Simulation summary

reaction SnClI$_{3}$(g) + e⁻ → SnI$_{3}$⁺(g) + Cl⁻(g) + e⁻; r2SCAN-D4//ωB97X-D3(BJ) (remark: not checked against measurements); 0 K thermochemical limit for the reaction 7.50 eV
gas-phase dissociative ionization e⁻ + Ge(NMe2)2 → Ge(NMe2)⁺ + NMe2 + 2 e⁻; B2GP-PLYP-D3(BJ)//ωB97X-D3(BJ) (remark: not checked against measurements); 0 K thermochemical limit for the reaction 9.32 eV
gas-phase dissociative ionization e⁻ + SnCl3(NEtMe) → SnCl3 + NEtMe⁺ (rearranged) + 2 e⁻; PBE0-D3(BJ)//ωB97X-D3(BJ) (remark: not checked against measurements); 0 K thermochemical limit for the reaction 7.61 eV
the gas-phase ion-pair formation e⁻ + BMe2(StBu) → BMe(StBu)⁺ + CH3⁻ + e⁻; ωB97M-V//ωB97X-D3(BJ) (remark: not checked against measurements); 0 K thermochemical limit for the reaction 10.08 eV
electron-induced loss of a singly charged chlorine cation from gas-phase GeF$_{2}$Cl$_{2}$ leaving neutral GeF$_{2}$Cl and 2 free electrons; B2GP-PLYP-D3(BJ)//ωB97X-D3(BJ) (remark: not checked against measurements); 0 K thermochemical limit for the reaction 16.79 eV
gas-phase dissociative ionization e⁻ + Al(C5Me5) → Al + C5Me5⁺ + 2 e⁻; PBE0-D3(BJ)//ωB97X-D3(BJ) (remark: not checked against measurements); 0 K thermochemical limit for the reaction 10.44 eV
Br-loss channel forming WCl$_{4}$⁻ in DEA to gaseous WCl$_{4}$Br; ωB97M-V//ωB97X-D3(BJ) (remark: not checked against measurements; far from the other functionals); 0 K thermochemical limit for the reaction -0.37 eV
gas-phase dissociative electron attachment e⁻ + Hf(NEtMe)4 → Hf(NEtMe)3 + NEtMe⁻; ωB97M-V//ωB97X-D3(BJ) (remark: not checked against measurements); 0 K thermochemical limit for the reaction 3.60 eV
I-loss channel forming GeFI⁻ in DEA to gaseous GeFI$_{2}$; CCSD(T)//ωB97X-D3(BJ) (remark: not checked against measurements); 0 K thermochemical limit for the reaction -0.63 eV
the gas-phase dissociative ionization e⁻ + AlF(OH) → Al(OH) + F⁺ + 2 e⁻; PBE0-D3(BJ)//ωB97X-D3(BJ) (remark: not checked against measurements); 0 K thermochemical limit for the reaction 22.03 eV
the gas-phase dissociative electron attachment e⁻ + c-C4H3F5 → C4H3F4⁻ (SMILES F[C]1CC(F)C1(F)F) + F, parent molecule: 1,1,2,2,3-pentafluorocyclobutane; r2SCAN-D4//ωB97X-D3(BJ) (remark: not checked against measurements); 0 K thermochemical limit for the reaction 3.61 eV
gas-phase ion-pair formation e⁻ + ZnEt(SH) → ZnEt⁺ + SH⁻ + e⁻; r2SCAN-D4//ωB97X-D3(BJ) (remark: not checked against measurements); 0 K thermochemical limit for the reaction 8.47 eV
gas-phase ion-pair formation e⁻ + SiMe2(OH) → SiMe(OH)⁺ + CH3⁻ + e⁻; r2SCAN-D4//ωB97X-D3(BJ) (remark: not checked against measurements); 0 K thermochemical limit for the reaction 10.37 eV
dissociative ionization of gas-phase RhOBr$_{2}$ by electron impact to give RhOBr⁺ + Br + 2e⁻; CCSD(T)//ωB97X-D3(BJ) (remark: not checked against measurements; some of this molecule's thresholds have a large triples correction; a ground state's spin is unsure); 0 K thermochemical limit for the reaction 12.22 eV
the gas-phase dissociative electron attachment e⁻ + Ta(GeH3)Cl4 → TaCl4 + GeH3⁻; r2SCAN-D4//ωB97X-D3(BJ) (remark: not checked against measurements); 0 K thermochemical limit for the reaction 0.22 eV
the gas-phase dissociative ionization e⁻ + Ir(iPr-amd)(CO) → Ir(CO)⁺ + iPr-amd + 2 e⁻, iPr-amd: N,N'-diisopropylacetamidinato; B2GP-PLYP-D3(BJ)//ωB97X-D3(BJ) (remark: not checked against measurements); 0 K thermochemical limit for the reaction 12.72 eV